## Ni6CuAu5 (Pmm2)
r2SCAN meta-GGA results
remark: doubtful: it includes the strain energy of another functional's geometry
formation energy: 0.22 eV per atom

## AuAgIn (R3m)
MACE-MPA-0 (machine-learned potential) results
formation energy: -0.03 eV per atom

## Bi2Sb2Se3TeS2 (Pm)
r2SCAN+D3(BJ) results
remark: doubtful: it includes the strain energy of another functional's geometry
formation energy: -0.33 eV per atom

## Rh2GeSi (Pmn2_1)
PET-OMat-S (machine-learned potential) results
formation energy: -0.66 eV per atom

## Sn3Hf3S6TeSe5 (P31m)
PBE+D3(BJ) results
formation energy: -0.93 eV per atom

## Ge4S2SeTe (Pm)
MS2 results
remark: doubtful: it includes the strain energy of another functional's geometry
formation energy: -0.14 eV per atom

## Sr2PbAl3Ge3H3 (R3)
MS2 results
remark: doubtful: it includes the strain energy of another functional's geometry
formation energy: -0.35 eV per atom

## In3GaTeSe3 (P3m1)
PBE+D3(BJ) results
formation energy: -0.43 eV per atom